First-principles data

- orthorhombic Y2ZnS (Cmcm): DFT-r2SCAN lowest plasmon 13.48 eV